1H-MoSe2 monolayer (free-standing) with one upper-face Se replaced by O, plus one Ne atom, at the top-side physisorption well; r2SCAN+rVV10; perpendicular height above the median plane of the sheet: 3.97 Å; in-plane distance from the defect centre: 0.07 Å; atoms-in-molecules (Bader) charge of the neon atom: -0.01 e; minimum guest-to-sheet neon–oxygen distance r_min: 2.87 Å; maximum atomic displacement in the sheet: 0.01 Å; total spin magnetic moment: 0.00 μB
nitrogen incorporated in place of oxygen in an amorphous oxide of In, Ga and Zn in the atomic ratio 2:3:1; HSE06 (remark: a learned potential made the glass; not checked against measurements, and a related check on crystals missed; a single hole may be bound too weakly); configurational standard deviation over sites of the effective U: 0.71 eV
adsorbate-free TiN(100), reaction AlEt3 → AlEt2* + Et* (dissociative adsorption), 1.16 nm² supercell; r2SCAN+rVV10; transition-state Bader charge of the reacting Al atom: 2.34 e; transition-state Bader charge of the reacting C atom: -0.34 e
Ce-for-Zr substitution at the (010)-plane 180° ferroelectric domain wall in o-phase (Pca2_1) ZrO2, defect of charge 0 at (0, 0, 0) in paraelectric parent coordinates, one per 54 Å² of Pbca-like wall, tetragonal pattern inverted, polar layers unshifted, oxygen traversing the cation plane as the wall advances; LDA on r2SCAN+rVV10 geometries (remark: not checked against measurements); migration barrier for the domain-wall step through the defect, easier direction: 0.741 eV; energy barrier for the DW to step through the point defect, hard direction of motion: 0.784 eV; E_a for domain-wall motion past the defect (overall, easy direction): 0.773 eV; overall DW propagation barrier across the defect site (harder direction): 0.784 eV; pristine-wall migration barrier for the same area of wall: 0.690 eV
AbbA BccB stacking configuration of a parallel GaSe bilayer, +2% equibiaxial strain, bottom-up stacking notation, uppercase anions; rev-vdW-DF2 with spin-orbit coupling (remark: not checked against measurements); difference in mean electrostatic potential at the atomic sites (upper layer minus lower): -22.9 mV
4H-SiC, nearest-neighbor Si_C–Cl_C pair, 4H polytype, charge +1, on the C site with 4 Si at 1.88 to 1.90 Å and the C site with 4 Si at 1.89 Å, atom: Cl with 4 Si at 2.23 to 2.65 Å, part of the defect; PBEsol ΔSCF on r2SCAN geometries (remark: such values missed their lab check, which had only other elements); Cl 2p XPS chemical shift vs. Cl on the C site (q = +3): -1.19 eV
monoclinic-phase HfO2(-111) without adsorbates, one impact of a neutral 50 eV Ar atom, polar angle 75° from the surface normal, flight line 1.67 Å from Hf 0.9 Å down from the top and 1.94 Å from O 0.4 Å down from the top, slab temperature 0 K, depth = distance below the highest host atom, negative if above; r2SCAN molecular dynamics (remark: one trajectory, not a mean); potential energy gain after 133.2 fs: 1.63 eV; potential energy gain after 176.1 fs: 1.63 eV
zinc-blende CdS (space group F-43m), Ba on Cd's site, in the growth that favours it most, with chemical potentials relative to the elements of -3.3 eV for Ba and 0 eV for Cd; r2SCAN with HSE06 band edges (remark: not converged with the cell's size; not checked against measurements); ΔE_f(q = +2) with the Fermi energy at the VBM: 1.21 eV; ΔE_f(q = +1) with the Fermi energy at the VBM: 1.19 eV; ΔE_f(q = 0) with the Fermi energy at the VBM: 1.30 eV; midgap formation energy: 1.30 eV
amorphous In-Zn oxide (In:Zn = 1:1), O atom (bonded to 3 In and 1 Zn; 2.87 Å from the defect) at an O vacancy holding one H (charge -1; as H on metal; the missing O was bonded to 3 In; nearest metals In at 2.1 Å, In at 2.2 Å, In at 2.3 Å, Zn at 3.1 Å and Zn at 3.2 Å); LAK on r2SCAN geometries (remark: such values missed their lab check; a learned potential made the glass; it may ionize in a larger cell; metals trap two of the electrons, and in HSE06 such forms are almost never as stable as charge +1; the sign means little, as η is near 1); NQCC C_Q for ¹⁷O: 2.01 MHz
Mo3Al (space group Pm-3n), point defect B_i, B2H6 and H2 partial pressures of 1 bar each, compound formation neglected; r2SCAN (remark: not checked against measurements); base-10 logarithm of the solid solubility of boron at 100 °C in atoms per matrix atom: -27.0; base-10 logarithm of the solid solubility of boron at 400 °C in atoms per matrix atom: -12.4; base-10 logarithm of the solid solubility of boron at 800 °C in atoms per matrix atom: -5.5
OH-terminated α-cristobalite SiO2(101) with 4.9 single Si-OH groups per nm², band of the bend of OH bonded to Si (mixed with the Si-O stretch of OH bonded to Si; motion of the slab's own bonds; the lower in wavenumber of 2 such; 2 modes per cell) at the reacting site after the step Hf-O-H* + HfCl4 → Hf-O-HfCl3* + HCl (earlier: HfCl4 binds at O-H and loses Cl as HCl, then H2O replaces the grafted group's Cl with OH, releasing HCl (three times)), 1.6 nm² surface cell; PBEsol (remark: not checked against measurements; the product may have lower forms); IR intensity per cell from the dynamic dipole normal to the surface: 45 km/mol
bare α-Al2O3 (0001) substrate, surface O atom (bonded to 2 Al, and to C of the adsorbate; 0.2 Å above the adsorbate-free surface's top heavy atom) beside intact adsorbed COS, coverage = 0.73/nm2; PBEsol ΔSCF on r2SCAN+rVV10 geometries (remark: its lab check passed, but had no case like this); O 1s BE (vs. E_vac of the adsorbate-free surface, one-point calibration to experiment): 538.23 eV; O 1s core-level shift with respect to the substrate line: 2.77 eV
MFM capacitor at V = 0 (film: Pca21 ZrO2 (001), both electrodes: Mo (110)), 8 cation planes thick, bcc Mo strained to fit the film, abrupt single-domain model, polarization counted from cubic fluorite, with 1 O removed for each outermost cation at its top interface, polarized away from the top interface; LDA on r2SCAN+rVV10 geometries (remark: not checked against measurements); Φ_n(top interface) − Φ_n(stoichiometric top interface): -0.19 eV
Rh (space group Fm-3m), (5 5 -1)-oriented surface, unreconstructed (110) vicinal; PBEsol (remark: not checked against measurements); surface energy γ: 2.85 J/m²
GaN, nearest-neighbor In_Ga–Ca_Ga pair, charge +1, spin 1, about Cs symmetry, nucleus: Ca with 5 N at 2.19 to 2.90 Å, part of the defect, 2.26 Å from the atom with the most spin; PBEsol on HSE06 geometries (remark: the isotropic part lacks core polarization); ⁴³Ca Fermi contact coupling: 3.74 MHz; anisotropic ⁴³Ca hyperfine constant b (A∥ = a + 2b): 1.94 MHz
sinoite (Si2N2O), substitutional vanadium on the silicon site, charge 0, spin 1/2, about C1 symmetry, nucleus: Si with 1 O at 1.62 Å and 3 N at 1.71 to 1.73 Å, 3.07 Å from the atom with the most spin; DD-PBE0 on HSE06 geometries (remark: the isotropic part lacks core polarization); isotropic ²⁹Si hyperfine parameter A_iso: -9.71 MHz; anisotropic ²⁹Si hyperfine constant b (A∥ = a + 2b): -0.72 MHz
amorphous In-Ga-Zn oxide (In:Ga:Zn = 10:1:1), O atom (neighbours Ga at 1.84 Å (which has 4 O), Zn at 1.87 Å (4 O), In at 2.12 Å (5 O); 3.0 Å from the defect) at interstitial H (charge -1; as H on metal; nearest metals In at 1.8 Å, In at 2.8 Å, Zn at 2.9 Å, Ga at 3.2 Å and In at 3.2 Å); HSE06 on r2SCAN geometries (remark: such values missed their lab check; a learned potential made the glass; usually not the lowest form at this charge; includes a lasting rearrangement of the glass); NQCC C_Q for ¹⁷O: 4.93 MHz; electric-field-gradient (EFG) asymmetry η: 0.28
Pd2Si (space group P-62m), point defect Li_Si, lowest-energy inequivalent site; r2SCAN (remark: not checked against measurements); solution energy of Li relative to bulk Li and bulk Si: 0.64 eV
reaction SiH3CH3* → CH3* + SiH3* on Si-terminated CoSi2(111) precovered with 5.4 CH3 per nm², supercell area of 1.12 nm²; r2SCAN+rVV10//rev-vdW-DF2 (remark: not checked against measurements; the surface itself rearranges; the layer rearranges into a lower form than its reference); energy of reaction with all species adsorbed separately: -0.92 eV
Ge(100)-(2×1), with one H on each dimer atom, etch step (*Ge)2(*GeH)GeBr + H2O(g) → (*Ge)2GeBr(OH) + *GeH2 (H2O breaking the Ge-Ge dimer bond), 1.28 nm² cell; HSE06-D3(BJ)//r2SCAN+rVV10 with a ωB97M-V cluster correction (remark: not checked against measurements); adsorption energy E_ads before reaction (negative = exothermic): -0.25 eV; E_rxn (product minus isolated reactants): -0.08 eV
Ir(cyclo[CH2CH2CHCHCH2CHCHCH])Cp adsorbed on Ir(100); rev-vdW-DF2 (remark: an adsorbate's ring lies on the surface, and has nearly left its metal); shortest adsorbate-surface Ir-Ir bond length: 2.51 Å; shortest C–Ir bond length between adsorbate and surface: 2.12 Å; maximum C–C bond distance in the adsorbate: 1.53 Å; d_max(Ir-C) within the adsorbate: 2.10 Å
Be-substituted polar orthorhombic HfO2 with Be on 3.12% of cation sites and 1.56% of the O sites vacant to compensate it, 0% biaxial strain relative to the polar phase's (111) plane, lowest-energy orientation for this phase, one Hf31BeO63 SQS cell; LDA (remark: not checked against measurements); relative energy (polar Pca2_1 film = 0): 0.0 meV per formula unit
H2O* dissociation to OH* + H* on CO/Mo(110) with 12.5 CO species/nm², supercell area of 1.12 nm²; RPBE//rev-vdW-DF2 (remark: any barrier to entering the layer is left out); E_TS − E(gas-phase reactant): 1.43 eV
In-Ga-O in the amorphous phase (In:Ga at. ratio 1:5), 17 O atoms (those within 4 Å of the defect) at an O vacancy holding one H (charge -1; as H on metal; the missing O was bonded to 1 In and 2 Ga; nearest metals Ga at 1.7 Å, In at 1.8 Å, Ga at 2.2 Å, Ga at 3.2 Å and Ga at 3.3 Å); r2SCAN (remark: not checked against measurements; a learned potential made the glass; metals trap two of the electrons, and in HSE06 such forms are almost never as stable as charge +1; without the cell's charged background, about 0.2 eV higher per unit of positive charge); mean O 1s binding energy shift in the initial-state approximation, relative to the same atoms without the defect: -0.13 eV
Aurivillius-phase SrBi2Ta2O9 (space group Cmc21), point defect Ga_Ta; r2SCAN (remark: this charge state isn't settled); nearest-neighbour Ga–O distance, charge state +2: 1.87 Å; off-centre displacement of the Ga atom at charge +2: 0.34 Å; nearest-neighbour Ga–O distance, charge state +1: 1.86 Å; off-centre displacement of the Ga atom at charge +1: 0.38 Å
In-Zn-O in the amorphous phase (In:Zn at. ratio 1:5), O atom (bonded to 4 Zn; 3.93 Å from the defect) at interstitial H (charge -1; as a hydroxyl; nearest metals Zn at 2.5 Å, Zn at 2.6 Å, Zn at 2.6 Å, Zn at 2.7 Å and In at 2.7 Å); LAK on r2SCAN geometries (remark: such values missed their lab check; a learned potential made the glass; it may ionize in a larger cell; metals trap two of the electrons, and in HSE06 such forms are almost never as stable as charge +1; includes a lasting rearrangement of the glass; the sign means little, as η is near 1); NQCC C_Q for ¹⁷O: 2.78 MHz
gaseous Nb(OH)(OiPr)2, name: hydroxodiisopropoxoniobium; ωB97M-V//ωB97X-D3(BJ) (remark: not checked against measurements; a ground state's spin is unsure); EA_ad: 0.14 eV
cyclic surface species cyclo[CH2CH2CH2CH2CH2] on the mixed aluminum/ruthenium-terminated RuAl(110) face; RPBE//rev-vdW-DF2 (remark: the same calculation in rev-vdW-DF2 missed its lab check); chemisorption or physisorption energy (negative if bound): 0.17 eV; formation energy relative to CH4(g) and H2(g): 4.28 eV
MoI4 on Si-terminated tetragonal MoSi2(112) with 7.3 preadsorbed H atoms per nm², supercell area of 1.24 nm²; rev-vdW-DF2 (remark: this method missed its lab check on clean surfaces; the surface itself rearranges; the layer rearranges into a higher form than its reference, and a lower one may exist; it may split as it lands); chemisorption or physisorption energy (negative if bound): -2.15 eV
the aqueous cleavage of the Si-Si bond of Si(SiH3)(OH)2-SiH3 (a cluster model of silicon) by OH⁻, 4 further explicit waters, etchant at 1 mol/L, associative path; ωB97M-V/SMD//B3LYP-D4 (remark: this method missed its lab check); gas-phase ΔE_el part of the activation Gibbs energy at 25 °C: 38.3 kJ/mol; solvation contribution to the Gibbs free energy of activation (implicit solvent, 25 °C): 4.3 kJ/mol; ZPE contribution to ΔG‡ at 25 °C: 2.0 kJ/mol; thermal enthalpy contribution to the Gibbs free energy of activation at 25 °C: -5.5 kJ/mol; −TΔS‡ at 25 °C: 14.0 kJ/mol
Ru(0001) (clean), band of the symmetric Ru-C stretch of CH bonded to two C and Ru (2 modes per cell) at the reacting site after the step RuCp2 → Ru(C5H5)* + C5H5*, 1.0 nm² surface cell; PBEsol (remark: such values missed their lab check in r2SCAN+rVV10; the product may have lower forms); mean harmonic wavenumber weighted by IR intensity: 322 cm^-1
beta-Ga2O3, point defect Au_Ga, Ga site type: 6 × O at mean 2.00 Å, spin polarization 0 μB at q = +2 and 1 μB at q = +1; HISS (remark: the host also self-traps holes; such values missed their lab check); vertical photoluminescence energy for hole capture at charge +1: 0.42 eV; vertical optical transition energy for hole ionization at q = +2: 3.31 eV